First-principles data

Cs2VAt5 (Fmm2, No. 42) was studied in r2SCAN+rVV10, where its mean atoms-in-molecules (AIM) charge on Cs equals 0.81 e, its mean atoms-in-molecules (AIM) charge on V equals 1.25 e and its mean atoms-in-molecules (AIM) charge on At equals -0.58 e.
Within r2SCAN+rVV10, Ba2RhAg (R3m, No. 160) is found to have a C_abs/V of a small sphere in water (400–700 nm) of 24 μm²/μm³ and a C_abs/V of a small sphere in water (700–1350 nm) of 9.8 μm²/μm³.
Within r2SCAN+rVV10, BaGdCuTe3 (Cmcm) is found to have a single-crystal elastic constant C44 of 7.2 GPa, a single-crystal elastic constant C55 of 24.3 GPa and a single-crystal elastic constant C66 of 35.2 GPa.
K8As2Po (Immm, No. 71) was studied in r2SCAN+rVV10, where its principal EFG component Vzz at the As site equals -4.17 ×10²¹ V/m², its η of the EFG at As equals 0.16, its As NQCC (absolute value) equals 31.4 MHz, its max. NQR freq. (As) equals 15.8 MHz, its principal EFG component Vzz at the Po site equals 14.7 ×10²¹ V/m² and its η of the EFG at Po equals 0.25.
La2MgAu3Al4 (P-4m2) was studied in r2SCAN, where its ε′(633 nm) equals 0.86 and its dielectric loss factor ε″ at 633 nm wavelength equals 15.
Ta2Mo2O11 (R-3m, No. 166) was studied in r2SCAN+rVV10 shifted to the HSE06 gap, where its index of refraction at 589 nm for light polarized perpendicular to the c-axis equals 2.13 and its refractive index at 589 nm for light polarized along c equals 2.15.
Within r2SCAN, TiTaMo (Cmcm, No. 63) is found to have a density of states at the Fermi level with spin-orbit coupling of 0.99 per eV per atom.
Rb2CaCu2Cl6 (C2/m, No. 12) was studied in r2SCAN+rVV10, where its theoretical bandgap equals 2.80 eV.
Within r2SCAN, LaPdP (P63/mmc, No. 194) is found to have a density of states at the Fermi level of 0.17 per eV per atom.
Within r2SCAN, In5SnBi (P4/mmm, No. 123) is found to have a width of the photon-energy range with hyperbolic dispersion of 0.00 eV and an average imaginary part of the interband relative permittivity (800–2500 nm) of 75.
ScPtGa (Pnma, No. 62) was studied in r2SCAN, where its formation energy from the elements equals -1.15 eV atom⁻¹.
Within r2SCAN+rVV10, C6H6O4 (P21/m, No. 11) is found to have a theoretical direct gap Eg^dir of 4.36 eV.
Na3MnCr2O6 (C2/m, No. 12) was studied in r2SCAN+U shifted to the HSE06 gap, where its n(589 nm) at 5° from c equals 1.87, its refractive index for 589 nm light polarised at an angle of 19° to the a-axis equals 2.06 and its n(589 nm) at 11° from the b axis equals 2.13.
Within r2SCAN+U+rVV10, CsZnTiCl6 (C2, No. 5) is found to have an E_above_hull of 50 meV per atom and a calculated density of 2.82 g/cm³.
Within r2SCAN+rVV10 shifted to the HSE06 gap, PbMgCdCl6 (P-31c, No. 163) is found to have a refractive index in the long-wavelength limit of 1.89, an ε∞ of 3.58, an optical constant n at 589 nm of 1.94, a long-wavelength birefringence of 0.012, a refractive-index anisotropy at 589 nm of 0.012 and a constringence of 27.
CsAgB2Cl8 (P-3) was studied in r2SCAN+rVV10, where its NN B–Cl separation equals 1.86 Å, its NN Ag–Cl separation equals 2.77 Å and its NN Cs–Cl separation equals 3.52 Å.
Mn2NiSi (I-4m2, No. 119) was studied in r2SCAN, where its L* (CIELAB colour) equals 76, its redness (a*) equals 1, its b* coordinate in CIELAB colour space equals 1 and its chroma (C*ab) equals 2.
Within r2SCAN, CaRh3C (Pm-3m) is found to have an interband contribution to ε2 at 3 eV of 14 and an interband contribution to ε2 at 5 eV of 5.8.
C12H12CoN2O6V2 (P-1) was studied in r2SCAN+rVV10 shifted to the HSE06 gap, where its n(589 nm) at 48° from c equals 1.85, its refractive index for 589 nm light polarised at an angle of 36° to the a-axis equals 1.92 and its n(589 nm) at 39° from the b axis equals 1.98.
Y2MgZrN (P4/mmm) was studied in r2SCAN, where its interband contribution to ε2 at 0.5 eV equals 21, its interband contribution to ε2 at 0.75 eV equals 23, its interband contribution to ε2 at 1 eV equals 21, its interband contribution to ε2 at 1.25 eV equals 13, its interband contribution to ε2 at 1.5 eV equals 15 and its interband contribution to ε2 at 2 eV equals 14.
Within r2SCAN shifted to the HSE06 gap, Cs2Rb3F5 (C2/m) is found to have a refractive index in the long-wavelength limit of 1.47, an ε∞ of 2.16, an optical constant n at 589 nm of 1.48, a long-wavelength birefringence of 0.003, a refractive-index anisotropy at 589 nm of 0.003 and a constringence of 82.
Within r2SCAN, Tl2GeF7 (P1) is found to have a number of 4p electrons per germanium atom in filled states of 0.7, a Ge 4p-band center vs. VBM (occupied states) of -4.89 eV, a number of 2p electrons per fluorine atom in filled states of 5.6 and a F 2p-band center vs. VBM (occupied states) of -2.84 eV.
Within r2SCAN, LaMg2Zn2In2 (R-3m, No. 166) is found to have a C_abs/V of a small sphere in water (400–700 nm) of 13 μm²/μm³ and a C_abs/V of a small sphere in water (700–1350 nm) of 4.4 μm²/μm³.
Zr5AgSn3 (P63/mcm, No. 193) was studied in r2SCAN, where its resistivity–mean free path product along the worst axis equals 52.3 ×10⁻¹⁶ Ω m².
Ba(SCN)Cl (P21/m, No. 11) was studied in r2SCAN, where its Pugh's ratio B/G equals 2.18, its longitudinal acoustic velocity equals 3.83 km s⁻¹, its transverse wave speed cT equals 2.04 km s⁻¹, its Debye-averaged speed of sound equals 2.28 km s⁻¹, its Debye temperature θD equals 237 K and its theoretical minimum κL equals 0.54 W/m-K.
MnPd4Ag3 (I4/mmm, No. 139) was studied in r2SCAN, where its principal EFG component Vzz at the Mn site equals -0.96 ×10²¹ V/m², its η of the EFG at Mn equals 0.00, its Mn NQCC (absolute value) equals 7.66 MHz, its max. NQR freq. (Mn) equals 2.30 MHz, its principal EFG component Vzz at the Pd site equals -2.83 ×10²¹ V/m² and its η of the EFG at Pd equals 0.76.
MgGa2Sn (P4/mmm, No. 123) was studied in r2SCAN, where its interband contribution to ε2 at 3 eV equals 8.8 and its interband contribution to ε2 at 5 eV equals 1.9.
Sc2TiIn3 (Cmmm, No. 65) was studied in r2SCAN, where its d ln M/d ln V equals 0.75 and its incompressibility K equals 78.4 GPa.
Within r2SCAN, MgHfNiRh (F-43m, No. 216) is found to have a NN Hf–Rh separation of 2.71 Å and a NN Mg–Ni separation of 2.71 Å.
Sr2PdAgAl4 (Amm2, No. 38) was studied in r2SCAN, where its interband contribution to ε2 at 3 eV equals 11 and its interband contribution to ε2 at 5 eV equals 4.1.
Within r2SCAN, Ta2WCr (P4/mmm, No. 123) is found to have a R(450 nm) of 51 %, a R(550 nm) of 50 %, a R(633 nm) of 52 % and a R(650 nm) of 53 %.
Within r2SCAN+rVV10 shifted to the HSE06 gap, AgP15 (P-1, No. 2) is found to have a refractive index in the long-wavelength limit of 3.21, an ε∞ of 10.3, an optical constant n at 589 nm of 3.85, a long-wavelength birefringence of 0.385, a refractive-index anisotropy at 589 nm of 0.766 and an absorption threshold for vertical transitions at α = 1 μm⁻¹ of 1.97 eV.